Simulation summary

An interstitial fluorine atom in B4 zinc oxide was studied in HSE06 (remark: a lower state may be missing; this method missed its lab check on levels), where its zero phonon line (electron capture at charge 0) equals 1.67 eV, its relaxation energy (electron capture at charge 0) equals 1.57 eV, its mean phonon energy (electron capture at charge 0) equals 47 meV and its classical barrier to nonradiative capture (electron capture at charge 0) equals 0.00 eV.
Within DD-RSH-CAM, Sn on P's site in zinc-blende BP [F-43m] (remark: this method missed its lab check on levels) is found to have a zero phonon line (electron capture at charge 0) of 1.41 eV.
Within r2SCAN with HSE06 band edges, titanium replacing lithium in LiNbO3-type lithium tantalate (remark: this method missed its lab check on levels) is found to have a zero phonon line (hole capture at charge +2) of 3.89 eV, a relaxation energy (hole capture at charge +2) of 1.02 eV, a mean phonon energy (hole capture at charge +2) of 75 meV, a lower bound on the Huang Rhys factor (hole capture at charge +2) of 13.7, a classical barrier to nonradiative capture (hole capture at charge +2) of 2.02 eV and an emission width at 300 K (hole capture at charge +2) of 0.69 eV.
Within HSE06, tantalum replacing cadmium in hexagonal cadmium sulfide is found to have a zero phonon line (electron capture at charge +3) of 1.25 eV, a relaxation energy (electron capture at charge +3) of 0.38 eV, a mean phonon energy (electron capture at charge +3) of 39 meV, a lower bound on the Huang Rhys factor (electron capture at charge +3) of 9.8, a classical barrier to nonradiative capture (electron capture at charge +3) of 0.49 eV and an emission peak if radiative (electron capture at charge +3) of 0.87 eV.
Molybdenum replacing indium in monoclinic InAl<sub>7</sub>N<sub>8</sub> [Cm] (atomically ordered alloy) was studied in HSE06, where its zero phonon line (electron capture at charge +2) equals 2.89 eV, its relaxation energy (electron capture at charge +2) equals 0.80 eV, its mean phonon energy (electron capture at charge +2) equals 98 meV, its lower bound on the Huang Rhys factor (electron capture at charge +2) equals 8.2, its classical barrier to nonradiative capture (electron capture at charge +2) equals 1.37 eV and its emission peak if radiative (electron capture at charge +2) equals 2.09 eV.
Within r2SCAN with HSE06 band edges, titanium replacing zirconium in orthorhombic HfZrO<sub>4</sub> (HZO) [Cmmm] (remark: this method missed its lab check on levels) is found to have a zero phonon line (hole capture at charge -1) of 3.85 eV, a relaxation energy (hole capture at charge -1) of 0.96 eV, a mean phonon energy (hole capture at charge -1) of 76 meV, a lower bound on the Huang Rhys factor (hole capture at charge -1) of 12.7, a classical barrier to nonradiative capture (hole capture at charge -1) of 2.18 eV and an emission width at 300 K (hole capture at charge -1) of 0.67 eV.
Carbon replacing tin in cassiterite (tin dioxide) was studied in r2SCAN with HSE06 band edges, where its zero phonon line (electron capture at charge +1) equals 1.55 eV, its relaxation energy (electron capture at charge +1) equals 0.69 eV, its mean phonon energy (electron capture at charge +1) equals 63 meV, its lower bound on the Huang Rhys factor (electron capture at charge +1) equals 11.1, its classical barrier to nonradiative capture (electron capture at charge +1) equals 0.26 eV and its emission width at 300 K (electron capture at charge +1) equals 0.54 eV.
Within r2SCAN with HSE06 band edges + a polaron self-interaction correction, vanadium (V, which isn't a vacancy) on In's site in bixbyite In2O3 [Ia-3] (on the 24d site with 6 O neighbours at a mean 2.19 Å) (remark: this method missed its lab check on levels) is found to have a zero phonon line (hole capture at charge +1) of 1.68 eV, a relaxation energy (hole capture at charge +1) of 0.66 eV, a mean phonon energy (hole capture at charge +1) of 66 meV, a lower bound on the Huang Rhys factor (hole capture at charge +1) of 10.0, a classical barrier to nonradiative capture (hole capture at charge +1) of 0.40 eV and an emission width at 300 K (hole capture at charge +1) of 0.53 eV.
Titanium replacing yttrium in cubic yttrium oxide (lattice site of multiplicity 8 and Wyckoff letter a, bonded to 6 O, bond lengths averaging 2.28 Å) was studied in DD-RSH-CAM (remark: this method missed its lab check on levels), where its zero phonon line (hole capture at charge 0) equals 4.29 eV, its relaxation energy (hole capture at charge 0) equals 1.41 eV, its mean phonon energy (hole capture at charge 0) equals 65 meV, its lower bound on the Huang Rhys factor (hole capture at charge 0) equals 21.7, its classical barrier to nonradiative capture (hole capture at charge 0) equals 1.47 eV and its emission peak if radiative (hole capture at charge 0) equals 2.88 eV.
Ga on Mo's site in 3R-MoS2 [R3m] was studied in r2SCAN+rVV10 with HSE06 band edges (remark: this method missed its lab check on levels), where its zero phonon line (electron capture at charge 0) equals 1.01 eV, its relaxation energy (electron capture at charge 0) equals 0.06 eV and its emission width at 300 K (electron capture at charge 0) equals 0.13 eV.
Within r2SCAN with HSE06 band edges, an interstitial cobalt atom in wurtzite aluminum nitride (remark: a lower state may be missing) is found to have a zero phonon line (hole capture at charge 0) of 4.14 eV, a relaxation energy (hole capture at charge 0) of 1.29 eV, a mean phonon energy (hole capture at charge 0) of 59 meV, a lower bound on the Huang Rhys factor (hole capture at charge 0) of 22.0, a classical barrier to nonradiative capture (hole capture at charge 0) of 1.57 eV and an emission width at 300 K (hole capture at charge 0) of 0.72 eV.
Vanadium (V, which isn't a vacancy) on Hf's site in monoclinic HfO2 [P21/c] was studied in r2SCAN with HSE06 band edges (remark: this method missed its lab check on levels), where its zero phonon line (electron capture at charge 0) equals 3.02 eV, its relaxation energy (electron capture at charge 0) equals 1.05 eV, its mean phonon energy (electron capture at charge 0) equals 76 meV, its lower bound on the Huang Rhys factor (electron capture at charge 0) equals 13.8, its classical barrier to nonradiative capture (electron capture at charge 0) equals 0.93 eV and its emission width at 300 K (electron capture at charge 0) equals 0.70 eV.